Computed values

formula, symmetry, case, functional, remark, result
2H-WS2 (space group P63/mmc) doped with 2.3×10²¹ cm⁻³ iodine occupying 6.25% of the sulfur sites, -, "bulk layered crystal, periodic array of neutral dopants, at the undoped r2SCAN+rVV10 lattice, no spin-orbit coupling", LAK on r2SCAN+rVV10 geometries, not checked against measurements; the sampled k-points may miss some valleys, "E_F relative to the CB edge (undoped host, equal number of excess electrons, jellium countercharge) 0.267 eV"
Ir, Fm-3m, "In on Ir's site at the 1/2⟨110⟩ edge dislocation, Burgers vector 1/2⟨110⟩, line along ⟨112⟩, glide plane (111), one defect per 9.4 Å of line", GGA-PBEsol, the same calculation in r2SCAN missed its lab check in other metals, "E_b to the dislocation, positive if attractive 1.24 eV"
silicon carbide, P63mc, "He interstitial at the C-core 90° basal Shockley partial dislocation, 4H polytype, Burgers vector 1/3⟨1-100⟩, line along ⟨11-20⟩, glide plane (0001), core structure: glide set, with the double-period reconstruction, one defect per 12.3 Å of line", HSE06 on r2SCAN geometries, the same calculation in r2SCAN missed its lab check in Si, "segregation energy to the dislocation for charge state 0, sign chosen so that positive means attraction 0.61 eV"
CoAl, Pm-3m, "interstitial P, most stable site, P next to 4 Co and 4 Al", r²SCAN, "run without spin, though r2SCAN would give the crystal moments", "P vibrational energy ħω (lowest of three modes, frozen host lattice) 45 meV; second-lowest of the three local vibrational mode energies of P (host atoms fixed) 60 meV; ħω_max of the three P modes (fixed host) 64 meV"
non-crystalline In-Zn oxide of metal composition In:Zn = 1:3, -, "Zn atom (bonded to 4 O; 3.74 Å from the defect) at interstitial H (charge -1; as H on metal; nearest metals Zn at 1.6 Å, In at 1.9 Å, Zn at 2.7 Å, Zn at 3.0 Å and Zn at 3.1 Å)", HSE06 on r2SCAN geometries, such values missed their lab check; a learned potential made the glass; usually not the lowest form at this charge, nuclear quadrupole coupling constant C_Q of ⁶⁷Zn -31.7 MHz
non-crystalline Ga-Zn oxide of metal composition Ga:Zn = 2:1, -, "12 O atoms (those within 4 Å of the defect) at an O vacancy holding one H (charge +1; as H on metal; the missing O was bonded to 2 Ga and 1 Zn; nearest metals Ga at 1.8 Å, Zn at 2.1 Å, Ga at 2.7 Å, Ga at 3.6 Å and Ga at 3.6 Å)", r²SCAN, "not checked against measurements; a learned potential made the glass; without the cell's charged background, about 0.2 eV higher per unit of positive charge", "mean O 1s binding energy shift in the initial-state approximation, relative to the same atoms without the defect 0.21 eV"
hexagonal lanthanum(III) oxide, P-3m1, "aluminum–vacancy defect pair (AlLa–VO), charge +2, at a 6-fold site of O, 4-fold site of O and a 4-fold site of O, C1 symmetry, local vibrational mode: the 2nd highest of 4, mainly a stretch of O-Al", r²SCAN, -, mode kinetic energy fraction on O at 1.80 Å from the defect's Al 0.54; proportion of the vibrational mode's kinetic energy localised on the aluminum of the defect 0.23; mode kinetic energy fraction on O at 1.81 Å from the defect's Al 0.13; angle of the mode eigenvector to the crystallographic c axis at the defect's aluminum atom 85 degrees
PdSi, Pnma, -, r²SCAN, not checked against measurements, ballistic conductance per cross-sectional area of the bulk crystal for [010] transport at 300 K 0.491 ×10¹⁵ S/m²
2×1-reconstructed Si(100) surface with each dimer atom capped by a single hydrogen atom, -, "reaction Si-H* + SiH(NMe2)3 → Si-NMe2* + SiH2(NMe2)2 (ligand's swap with surface hydrogen), 1.18 nm² cell", r2SCAN+rVV10, "its k-points omit Γ, so the gap may be too wide", "top of the slab's occupied states referenced to vacuum before the step -5.26 eV; energy of the slab's lowest unoccupied state relative to the vacuum level before reaction -3.56 eV; highest occupied level of the slab relative to the vacuum level after the reaction and removal of any gaseous product -4.89 eV; lowest unoccupied energy level of the product slab with respect to vacuum, without any gaseous by-product -3.29 eV"
α-AlF3(01-12) with one added AlF3 unit, -, "ligand transfer F* + Si(CH3)3(NMe2) → NMe2* + SiF(CH3)3, which hands NMe2 to the added Al atom (originally bonded to 5 F), 1.92 nm² cell", rev-vdW-DF2//r2SCAN+rVV10, r2SCAN+rVV10 missed its lab check on barriers, forward activation barrier starting from the adsorbed reactant 1.44 eV; transition-state energy vs. reactants at infinite separation 0.04 eV; reverse barrier (from the adsorbed state) 0.87 eV
WC, P-6m2, "free-standing 0.71 nm thick (0001) film, 5 atomic layers, both faces W-terminated, with 6.8 H atoms/nm² adsorbed in an ordered layer on the top face", RPBE on rescaled r2SCAN geometries, not checked against measurements, "surface binding energy per adsorbed H atom with respect to ½ H2 (negative if favourable, not ZPE-corrected) -0.61 eV"
clean (0001) surface of β-Si3N4, -, "surface Si atom (bonded to 3 N and H; 0.3 Å below the adsorbate-free surface's top heavy atom) beside intact adsorbed GeH4, coverage 0.67 per nm²", PBEsol ΔSCF on r2SCAN+rVV10 geometries, "its lab check passed, but had no case like this; the surface is metastable, as it has a lower form; at best metastable, as a reacted form is lower", BE(Si 2p3/2) relative to E_vac of the surface prior to adsorption (single-line experimental calibration) 106.79 eV; Si 2p3/2 core-level shift with respect to the substrate line 0.06 eV
reaction Hf(NH3)Cp2Cl* → Hf(HCl)(NH2)Cp2* on Hf/N-terminated HfN(100), -, -, RPBE//rev-vdW-DF2, "only an estimate, as no saddle converged; a reactant or product has no intact minimum", activation energy (E_a) relative to the adsorbed reactant state 2.18 eV
Nb4N3, I4/mmm, "chromium dopant on a niobium site (CrNb), the lowest of the inequivalent sites, rich limits set by the pure elements or spontaneous vacancies, ignoring other compounds", optB86b-vdW on r2SCAN geometries, not checked against measurements, "solution energy of Cr under Nb-rich conditions, relative to bulk Cr 1.50 eV; solution energy of Cr under N-rich conditions, relative to bulk Cr -0.51 eV"
"bare tetragonal SrTiO3(001), TiO2-ended", -, "ordered monolayer of the alcohol C10H5F17O (R-OH → RO* + H*, R = 1H,1H,2H,2H-perfluorodecyl, H* on a surface anion), 2.2 molecules per nm², 2 per cell", optB88-vdW on rev-vdW-DF2 geometries, this kind of calculation missed its lab check; such changes were mostly too negative, "work function change upon coating (vacuum level shift, no band bending) 0.07 eV"
interstitial Ni in borosilicate glass at 4 B : 15 Si, -, "charge 0, mean over cells' lowest sites", DD-PBE0 on r2SCAN geometries, not checked against measurements; the glass is a bond-switching model; an electronic state is unsure, solution energy referenced to the isolated Ni atom 0.54 eV